CaCl2·4H2O (P-1)
functional: r2SCAN+rVV10 shifted to the HSE06 gap
onset of direct absorption at 1 per μm: 6.89 eV
calculated onset above band gap: 0.10 eV
onset of direct absorption at 10 per μm: 7.76 eV
direct absorption at 589 nm: 0.00 per μm
efficiency of an ideal solar cell 0.5 μm thick by direct absorption: 0.0 %

Ag2LaCl5 (C2/c)
functional: r2SCAN+rVV10 shifted to the HSE06 gap
onset of direct absorption at 1 per μm: 4.51 eV
calculated onset above band gap: 0.32 eV
onset of direct absorption at 10 per μm: 4.67 eV
direct absorption at 589 nm: 0.00 per μm
efficiency of an ideal solar cell 0.5 μm thick by direct absorption: 0.0 %

C12H22O4Pb (P-1)
functional: r2SCAN shifted to the HSE06 gap+SOC
onset of direct absorption at 1 per μm: 5.37 eV
calculated onset above band gap: 0.07 eV
onset of direct absorption at 10 per μm: 5.54 eV
direct absorption at 589 nm: 0.00 per μm
efficiency of an ideal solar cell 0.5 μm thick by direct absorption: 0.0 %

C22H24Cd2N6O14 (P-1)
functional: r2SCAN+rVV10 shifted to the HSE06 gap
onset of direct absorption at 1 per μm: 4.12 eV
calculated onset above band gap: 0.03 eV
onset of direct absorption at 10 per μm: 4.12 eV
direct absorption at 589 nm: 0.00 per μm
efficiency of an ideal solar cell 0.5 μm thick by direct absorption: 0.0 %

ErKP4O12 (P21)
functional: r2SCAN shifted to the HSE06 gap
remark: 4f levels left out
onset of direct absorption at 1 per μm: 8.40 eV
calculated onset above band gap: 0.98 eV
onset of direct absorption at 10 per μm: 8.98 eV
direct absorption at 589 nm: 0.00 per μm
efficiency of an ideal solar cell 0.5 μm thick by direct absorption: 0.0 %

CoNiLi2F6 (R3)
functional: r2SCAN+U shifted to the HSE06 gap
onset of direct absorption at 1 per μm: 6.28 eV
calculated onset above band gap: 1.10 eV
onset of direct absorption at 10 per μm: 6.41 eV
direct absorption at 589 nm: 0.00 per μm
efficiency of an ideal solar cell 0.5 μm thick by direct absorption: 0.0 %

MgCdIn2Cl6 (P4mm)
functional: r2SCAN+rVV10 shifted to the HSE06 gap
onset of direct absorption at 1 per μm: 4.33 eV
calculated onset above band gap: 0.89 eV
onset of direct absorption at 10 per μm: 4.62 eV
direct absorption at 589 nm: 0.00 per μm
efficiency of an ideal solar cell 0.5 μm thick by direct absorption: 0.0 %

NbTlOCl4 (Pbca)
functional: r2SCAN+rVV10 shifted to the HSE06 gap
onset of direct absorption at 1 per μm: 2.96 eV
calculated onset above band gap: 0.01 eV
onset of direct absorption at 10 per μm: 3.14 eV
direct absorption at 589 nm: 0.00 per μm
efficiency of an ideal solar cell 0.5 μm thick by direct absorption: 5.1 %

C16H14MnN3O4 (P-1)
functional: r2SCAN+rVV10 shifted to the HSE06 gap
onset of direct absorption at 1 per μm: 3.41 eV
calculated onset above band gap: 0.02 eV
onset of direct absorption at 10 per μm: 3.57 eV
direct absorption at 589 nm: 0.00 per μm
efficiency of an ideal solar cell 0.5 μm thick by direct absorption: 1.4 %

CuNi2P2O8 (P21/c)
functional: r2SCAN+U shifted to the HSE06 gap
onset of direct absorption at 1 per μm: 4.07 eV
calculated onset above band gap: 0.16 eV
onset of direct absorption at 10 per μm: 4.44 eV
direct absorption at 589 nm: 0.00 per μm
efficiency of an ideal solar cell 0.5 μm thick by direct absorption: 0.0 %

AlScZn3O6 (R3m)
functional: r2SCAN shifted to the HSE06 gap
onset of direct absorption at 1 per μm: 3.92 eV
calculated onset above band gap: 0.02 eV
onset of direct absorption at 10 per μm: 5.44 eV
direct absorption at 589 nm: 0.00 per μm
efficiency of an ideal solar cell 0.5 μm thick by direct absorption: 0.1 %

alpha-SrCN2
functional: r2SCAN shifted to the HSE06 gap
onset of direct absorption at 1 per μm: 5.74 eV
calculated onset above band gap: 0.90 eV
onset of direct absorption at 10 per μm: 6.04 eV
direct absorption at 589 nm: 0.00 per μm
efficiency of an ideal solar cell 0.5 μm thick by direct absorption: 0.0 %

TmCe2K3S6 (C2/m)
functional: r2SCAN+rVV10 shifted to the HSE06 gap
remark: 4f levels left out
onset of direct absorption at 1 per μm: 3.08 eV
calculated onset above band gap: 0.07 eV
onset of direct absorption at 10 per μm: 5.46 eV
direct absorption at 589 nm: 0.00 per μm
efficiency of an ideal solar cell 0.5 μm thick by direct absorption: 3.3 %

C4H6FO6Tb (C2/m)
functional: r2SCAN+rVV10 shifted to the HSE06 gap
remark: 4f levels left out
onset of direct absorption at 1 per μm: 6.83 eV
calculated onset above band gap: 0.24 eV
onset of direct absorption at 10 per μm: 7.32 eV
direct absorption at 589 nm: 0.00 per μm
efficiency of an ideal solar cell 0.5 μm thick by direct absorption: 0.0 %

dioptase (CuSiO3·H2O)
functional: r2SCAN shifted to the HSE06 gap
onset of direct absorption at 1 per μm: 4.47 eV
calculated onset above band gap: 0.08 eV
onset of direct absorption at 10 per μm: 4.51 eV
direct absorption at 589 nm: 0.00 per μm
efficiency of an ideal solar cell 0.5 μm thick by direct absorption: 0.0 %

La5As2O10Br (C2/m)
functional: r2SCAN shifted to the HSE06 gap
onset of direct absorption at 1 per μm: 4.49 eV
calculated onset above band gap: 0.08 eV
onset of direct absorption at 10 per μm: 5.01 eV
direct absorption at 589 nm: 0.00 per μm
efficiency of an ideal solar cell 0.5 μm thick by direct absorption: 0.0 %